Relaxed structures from a DFT study of these cases:
- an N vacancy with added F near the interface of SiO2 on the polar faces of Al0.25Ga0.75N
- an N vacancy near the interface of SiO2 on the polar faces of Al0.25Ga0.75N

They can include metastable forms and reference structures, such as a clean host or a free molecule. Learned potentials proposed many of the starting structures, and made any amorphous part.

A periodic cell (Al20FGa59H6N74O73Si33), relaxed in HSE06:
266
Lattice="11.4786 0 0 -0.4415 11.4701 0 0.8757 -0.6175 24.9292" pbc="T T T"
N 2.298 8.884 0.436
N 8.487 7.232 0.515
N 4.621 11.105 0.581
N 9.393 4.208 0.676
N 6.233 4.944 0.73
N 3.29 5.766 0.711
N 0.152 6.493 0.698
N 5.423 7.98 0.683
N 1.028 3.444 0.836
N 10.755 9.611 0.836
N 7.782 10.366 0.841
N 1.878 0.459 0.858
N 10.368 1.181 0.921
N 7.215 1.956 0.855
N 4.126 2.746 0.937
Ga 8.018 5.454 1.246
Ga 10.291 7.762 1.23
Ga 4.089 9.343 1.202
Ga 6.79 0.135 1.332
Ga 3.743 0.898 1.294
Ga 11.146 4.747 1.324
Ga 1.914 7.081 1.252
Ga 7.209 8.562 1.311
Al 1.052 10.111 1.27
Al 0.59 1.706 1.44
Ga 9.004 2.443 1.384
Ga 2.78 4.026 1.41
Al 5.013 6.223 1.365
Al 9.486 10.903 1.422
Ga 5.9 3.225 1.483
N 8.022 5.509 3.231
N 1.964 7.075 3.24
N 10.265 7.777 3.205
N 4.097 9.285 3.204
N 1.096 10.039 3.188
N 6.765 0.152 3.282
N 3.718 0.919 3.269
N 0.622 1.709 3.303
N 8.963 2.471 3.326
N 2.798 4.064 3.342
N 11.161 4.753 3.268
N 4.995 6.281 3.266
N 7.143 8.542 3.253
N 9.436 10.851 3.293
N 5.897 3.273 3.393
Ga 10.774 9.557 3.84
Ga 1.941 0.387 3.85
Ga 10.313 1.188 3.888
Ga 7.198 1.941 3.937
Ga 4.11 2.725 3.922
Ga 1.023 3.506 3.924
Ga 9.384 4.276 3.903
Al 6.305 5.042 3.908
Al 3.252 5.814 3.896
Ga 0.16 6.542 3.858
Ga 8.501 7.281 3.878
Al 5.406 8.049 3.86
Al 2.379 8.818 3.868
Ga 7.647 10.333 3.887
Ga 4.563 11.079 3.89
N 1.921 0.403 5.798
N 10.3 1.185 5.819
N 9.433 4.294 5.849
N 6.303 5.052 5.804
N 3.219 5.828 5.8
N 0.182 6.522 5.83
N 8.503 7.311 5.828
N 5.388 8.098 5.777
N 2.399 8.809 5.798
N 10.759 9.571 5.788
N 7.601 10.371 5.838
N 7.176 1.921 5.869
N 4.097 2.732 5.86
N 0.986 3.524 5.855
N 4.583 11.08 5.853
Al 6.751 0.165 6.428
Ga 3.69 0.92 6.425
Ga 0.595 1.702 6.412
Ga 8.969 2.477 6.411
Ga 2.768 4.04 6.45
Al 11.175 4.775 6.438
Al 1.92 7.055 6.414
Ga 10.288 7.794 6.426
Ga 1.042 10.087 6.419
Ga 9.409 10.853 6.383
Ga 5.878 3.265 6.463
Ga 8.059 5.529 6.496
Ga 4.986 6.32 6.508
Ga 7.152 8.569 6.472
Al 4.129 9.34 6.452
N 6.763 0.205 8.309
N 0.615 1.667 8.347
N 8.971 2.477 8.326
N 11.178 4.757 8.325
N 1.925 7.049 8.315
N 9.4 10.846 8.311
N 3.647 0.988 8.367
N 5.847 3.314 8.419
N 2.796 4.015 8.393
N 8.007 5.505 8.448
N 10.25 7.807 8.369
N 7.101 8.541 8.441
N 4.164 9.352 8.387
N 1.033 10.144 8.394
N 5.026 6.328 8.511
Al 1.919 0.452 8.908
Ga 10.284 1.176 8.899
Al 4.102 2.769 8.918
Ga 2.38 8.829 8.931
Ga 7.625 10.353 8.921
Ga 7.207 2.004 8.961
Ga 1.017 3.465 9.006
Ga 9.408 4.249 8.99
Ga 0.13 6.548 8.954
Ga 10.698 9.586 8.963
Ga 4.587 11.189 9.038
Al 6.295 5.033 9.136
Ga 3.238 5.781 9.083
Ga 8.485 7.292 9.074
Al 5.382 8.093 9.161
N 1.967 0.436 10.829
N 10.282 1.174 10.797
N 4.085 2.735 10.77
N 7.624 10.352 10.833
N 7.282 2.014 10.904
N 9.433 4.18 10.902
N 0.143 6.561 10.879
N 2.278 8.767 10.883
N 0.98 3.357 10.951
N 8.492 7.283 11.011
N 10.692 9.617 10.951
Ga 3.87 0.868 11.142
N 6.296 4.994 11.111
N 3.162 5.793 11.081
N 5.28 8.131 11.156
Ga 1.003 10.133 11.207
Ga 6.799 0.239 11.406
Al 1.828 7.03 11.399
Al 0.542 1.578 11.469
Al 9.042 2.442 11.498
Ga 11.196 4.732 11.503
Ga 9.361 10.905 11.461
Ga 5.823 3.137 11.572
Ga 7.168 8.589 11.617
Ga 2.739 3.892 11.655
Ga 8.157 5.457 11.679
Ga 10.271 7.793 11.712
Ga 4.954 6.238 11.868
Al 3.785 9.023 11.987
F 3.7 10.735 12.352
O 11.69 0.886 13.043
O 5.314 2.134 13.046
O 6.812 -0.181 13.139
O 9.341 2.167 13.183
H 2.8 3.763 13.174
O 11.417 5.177 13.244
H 10.493 7.941 13.228
O 8.739 5.266 13.385
O 2.861 8.449 13.383
O 7.558 8.898 13.365
O 8.999 11.078 13.609
O 4.99 6.238 13.71
Si 10.299 1.07 13.861
Si 7.434 10.386 13.93
Si 10.128 5.205 14.202
Si 5.304 2.251 14.653
O 4.222 10.022 14.916
O 6.432 3.381 14.992
Si 3.099 8.856 14.961
O 3.794 2.599 15.115
O 10.271 3.933 15.192
O 3.136 5.109 15.205
Si 4.357 6.189 15.197
O 10.143 6.474 15.236
O 10.701 1.39 15.385
O 6.85 10.386 15.441
O 5.66 0.934 15.497
O 1.256 3.147 15.642
O 3.674 7.566 15.682
Si 2.786 3.647 15.797
O 1.791 9.306 15.806
Si 5.313 10.835 15.799
Si 11.173 2.857 15.954
O 7.937 5.327 16.079
Si 7.28 3.838 16.282
O 5.406 6.005 16.435
Si 9.039 6.499 16.4
O 8.591 8.064 16.601
O 10.849 9.501 16.671
O 8.357 2.737 16.766
Si 0.906 9.263 17.168
O 4.929 10.517 17.331
O 3.103 3.713 17.36
Si 9.414 9.224 17.388
O 10.813 2.881 17.543
O 6.25 3.895 17.542
O 8.525 10.558 17.647
O 9.634 6.079 17.847
Si 5.806 5.409 17.896
O 1.04 7.864 18.006
Si 9.286 2.751 18.105
O 1.376 10.47 18.168
Si 3.176 4.502 18.745
O 7.096 6.035 18.698
O 9.097 1.385 18.923
O 4.517 5.413 18.855
O 1.903 5.478 18.905
O 9.84 8.759 18.882
Si 4.945 10.992 18.875
Si 8.479 -0.097 18.984
Si 8.641 5.579 19.026
O 4.459 0.841 19.066
O 8.845 3.969 19.09
O 6.898 -0.031 19.165
Si 1.47 6.978 19.307
Si 1.195 10.978 19.708
O 3.255 3.312 19.807
O 4.466 9.727 19.791
O 2.087 1.031 19.984
O 2.756 7.685 19.981
Si 3.545 1.755 20.059
O 11.132 10.788 20.119
Si 9.938 9.713 20.19
O 8.596 10.589 20.292
O 9.108 6.275 20.399
O 11.741 6.785 20.397
Si 3.297 9.037 20.681
O 2.066 10.078 20.721
Si 10.33 7.028 21.137
O 10.136 8.62 21.339
O 4.341 1.853 21.457
O 5.8 -0.238 22.096
O 3.65 8.667 22.23
Si 5.255 1.18 22.578
O 10.197 6.474 22.688
O 5.35 4.226 23.225
O 6.174 8.67 23.156
O 6.441 1.981 23.341
O 11.512 4.273 23.291
O 2.762 4.767 23.335
O 1.555 7.359 23.255
O 10.195 1.948 23.389
O 8.786 4.13 23.37
O 7.433 6.299 23.406
O 1.555 0.92 23.502
O 4.709 6.648 23.537
Si 2.703 8.423 23.54
Ga 6.033 10.403 23.528
O 8.213 -0.521 23.581
O 8.754 8.373 23.561
O 10.345 10.388 23.622
O 4.138 0.701 23.731
Ga 7.022 3.756 23.704
Ga 1.186 5.613 23.67
Si 8.981 6.795 23.71
O 2.032 9.914 23.652
Si 10.213 3.495 23.789
Si 4.213 5.124 23.838
Si 6.175 7.273 23.836
Ga 11.289 0.632 23.867
Si 2.728 -0.009 24.03
Si 8.874 9.897 24.002
H 1.928 2.812 24.742
H 11.576 9.088 24.745
H 8.053 1.307 24.76
H 5.09 2.167 24.853

A periodic cell (Al20Ga59H6N75O73Si33), relaxed in r2SCAN:
266
Lattice="11.4786 0 0 -0.4415 11.4701 0 0.8757 -0.6175 24.9292" pbc="T T T"
N 2.266 8.842 0.422
N 8.461 7.184 0.486
N 4.584 11.061 0.559
N 9.366 4.16 0.663
N 6.209 4.897 0.725
N 3.261 5.721 0.696
N 0.124 6.449 0.675
N 5.393 7.929 0.661
N 1.838 0.417 0.843
N 7.185 1.906 0.843
N 0.998 3.398 0.823
N 10.719 9.564 0.815
N 7.744 10.321 0.812
N 10.337 1.139 0.909
N 4.095 2.703 0.936
Ga 7.995 5.409 1.235
Ga 1.884 7.033 1.237
Ga 10.258 7.714 1.21
Ga 4.06 9.296 1.186
Ga 6.754 0.085 1.318
Ga 3.705 0.852 1.278
Ga 11.118 4.702 1.31
Ga 7.181 8.516 1.288
Al 1.015 10.068 1.252
Al 0.556 1.661 1.434
Ga 8.971 2.395 1.378
Ga 2.748 3.981 1.404
Al 4.984 6.175 1.355
Al 9.446 10.856 1.399
Ga 5.873 3.172 1.478
N 7.989 5.449 3.222
N 1.932 7.011 3.231
N 10.232 7.72 3.187
N 7.114 8.485 3.233
N 4.064 9.225 3.19
N 1.058 9.984 3.171
N 6.729 0.092 3.269
N 3.682 0.858 3.257
N 0.585 1.652 3.299
N 8.925 2.409 3.322
N 2.765 4 3.339
N 11.128 4.691 3.259
N 4.963 6.217 3.259
N 9.398 10.796 3.273
N 5.864 3.208 3.391
Ga 1.907 0.329 3.845
Ga 0.122 6.482 3.844
Al 5.379 7.989 3.841
Al 2.34 8.76 3.849
Ga 10.734 9.503 3.826
Ga 10.275 1.126 3.887
Ga 7.161 1.874 3.944
Ga 4.077 2.656 3.922
Ga 0.991 3.443 3.925
Ga 9.348 4.212 3.897
Al 6.275 4.974 3.903
Al 3.22 5.747 3.89
Ga 8.469 7.222 3.863
Ga 7.612 10.277 3.881
Ga 4.528 11.021 3.883
N 1.886 0.337 5.793
N 10.26 1.115 5.82
N 9.395 4.216 5.845
N 6.275 4.967 5.802
N 3.185 5.746 5.803
N 0.139 6.449 5.821
N 8.468 7.241 5.815
N 5.362 8.024 5.754
N 2.356 8.732 5.776
N 10.713 9.508 5.774
N 7.561 10.309 5.836
N 4.544 11.004 5.846
N 7.134 1.838 5.882
N 4.063 2.651 5.867
N 0.954 3.453 5.864
Ga 3.654 0.836 6.446
Ga 0.555 1.623 6.416
Ga 8.927 2.4 6.423
Al 11.131 4.7 6.427
Al 1.877 6.981 6.389
Ga 10.247 7.734 6.415
Al 4.09 9.256 6.426
Ga 0.999 10.02 6.403
Ga 9.366 10.784 6.396
Al 6.702 0.084 6.458
Ga 5.842 3.183 6.483
Ga 2.742 3.949 6.459
Ga 8.031 5.46 6.492
Ga 4.967 6.247 6.479
Ga 7.126 8.506 6.465
N 6.681 0.1 8.349
N 8.922 2.39 8.34
N 11.126 4.67 8.32
N 1.877 6.955 8.296
N 4.12 9.227 8.339
N 9.355 10.774 8.327
N 3.613 0.877 8.391
N 0.573 1.585 8.355
N 5.803 3.217 8.447
N 2.772 3.904 8.439
N 7.981 5.434 8.446
N 10.212 7.744 8.359
N 7.082 8.474 8.427
N 0.989 10.069 8.364
N 5.011 6.241 8.482
Al 1.884 0.364 8.948
Ga 10.239 1.096 8.932
Ga 0.067 6.467 8.926
Ga 2.328 8.757 8.882
Ga 7.161 1.889 8.998
Al 4.084 2.617 8.975
Ga 0.947 3.378 8.975
Ga 9.356 4.161 9.008
Ga 3.227 5.717 8.99
Ga 10.668 9.522 8.979
Ga 7.579 10.284 8.972
Al 6.275 4.945 9.128
Ga 8.453 7.229 9.08
Al 5.374 8.011 9.125
Ga 4.483 11.039 9.054
N 1.841 0.354 10.82
N 10.235 1.117 10.834
N 11.582 6.486 10.846
N 2.282 8.701 10.83
N 7.227 1.896 10.924
N 4.052 2.627 10.857
N 9.396 4.098 10.926
N 7.602 10.296 10.884
N 0.948 3.3 10.986
N 8.476 7.23 11.022
N 10.67 9.544 10.968
N 4.434 11.006 11.014
N 6.29 4.94 11.086
N 3.154 5.73 11.063
N 5.304 8.058 11.091
Al 1.804 6.976 11.246
Ga 2.725 3.879 11.256
Ga 0.994 10.048 11.256
Ga 6.683 0.12 11.512
Al 0.493 1.489 11.494
Al 8.971 2.353 11.542
Ga 11.144 4.685 11.524
Ga 9.334 10.839 11.501
Ga 5.838 3.09 11.584
Ga 3.603 0.877 11.732
Ga 8.142 5.41 11.69
Ga 10.25 7.738 11.714
Ga 7.165 8.546 11.654
Al 3.912 9.289 11.69
Ga 4.985 6.238 11.812
O 11.693 0.946 13.116
O 5.468 2.229 13.133
H 3.191 0.853 13.208
O 9.299 2.147 13.235
O 11.468 5.157 13.245
H 10.513 7.87 13.217
O 2.991 9.256 13.219
O 6.903 -0.111 13.269
O 8.792 5.321 13.384
O 7.537 8.901 13.416
O 5.024 6.202 13.635
O 9.073 11.047 13.669
Si 10.299 1.089 13.923
Si 7.497 10.397 14.005
Si 10.176 5.261 14.211
Si 5.417 2.409 14.718
Si 3.189 9.234 14.841
O 6.495 3.603 14.993
O 4.365 10.303 15.044
O 3.871 2.753 15.104
O 3.101 5.225 15.133
Si 4.322 6.327 15.087
O 10.291 4.002 15.217
O 10.225 6.558 15.218
O 3.611 7.754 15.266
O 10.701 1.458 15.446
O 6.993 10.485 15.544
O 5.849 1.159 15.647
O 1.296 3.215 15.657
Si 2.821 3.765 15.791
O 1.895 9.55 15.791
Si 5.493 11.042 15.915
Si 11.202 2.93 15.982
O 7.972 5.537 16.072
Si 7.33 4.04 16.289
O 5.313 6.259 16.396
Si 9.124 6.669 16.386
O 8.729 8.251 16.577
O 10.951 9.714 16.704
O 8.37 2.917 16.808
Si 1.018 9.43 17.156
O 3.163 3.881 17.346
Si 9.518 9.405 17.417
O 5.121 10.667 17.434
O 6.251 4.134 17.506
O 10.842 3.012 17.573
O 8.611 10.723 17.725
Si 5.804 5.651 17.838
O 9.687 6.238 17.845
O 1.108 7.984 17.938
Si 9.309 2.919 18.14
O 1.518 10.576 18.218
O 7.115 6.268 18.626
Si 3.243 4.658 18.743
O 4.544 5.63 18.839
O 1.946 5.603 18.911
O 9.935 8.9 18.906
Si 5.502 -0.371 18.983
O 9.133 1.564 18.985
Si 8.643 5.771 19.001
Si 8.573 0.056 19.077
O 4.548 0.936 19.142
O 8.846 4.158 19.096
O 6.999 0.092 19.335
Si 1.484 7.109 19.273
Si 1.752 -0.344 19.74
O 3.403 3.46 19.796
O 4.564 9.787 19.826
O 2.136 1.211 19.948
O 2.723 7.863 19.984
Si 3.613 1.89 20.078
Si 10.051 9.829 20.236
O 11.26 10.887 20.168
O 11.733 6.876 20.334
O 9.077 6.469 20.385
O 8.734 10.742 20.368
Si 3.357 9.158 20.714
O 2.224 10.309 20.794
Si 10.352 7.126 21.131
O 10.226 8.72 21.378
O 4.337 1.941 21.519
O 5.757 -0.24 22.079
O 3.668 8.698 22.253
Si 5.231 1.177 22.598
O 10.212 6.479 22.653
O 6.163 8.635 23.134
O 5.331 4.18 23.218
O 1.559 7.314 23.202
O 11.489 4.232 23.271
O 2.733 4.715 23.315
O 6.437 1.939 23.378
O 10.15 1.91 23.366
O 8.769 4.119 23.352
O 7.41 6.259 23.375
O 8.174 -0.558 23.543
O 1.519 0.889 23.471
O 4.68 6.606 23.508
O 8.737 8.334 23.522
Si 2.685 8.395 23.525
Ga 5.989 10.369 23.502
Ga 1.16 5.578 23.645
O 1.972 9.87 23.645
O 10.311 10.361 23.608
O 4.102 0.665 23.728
Ga 7.006 3.727 23.707
Si 8.968 6.752 23.671
Si 10.187 3.458 23.773
Si 4.185 5.079 23.82
Si 6.149 7.232 23.809
Ga 11.254 0.603 23.855
Si 2.686 -0.047 24.009
Si 8.836 9.86 23.969
H 8.017 1.266 24.746
H 1.903 2.77 24.727
H 11.54 9.035 24.722
H 5.065 2.137 24.853
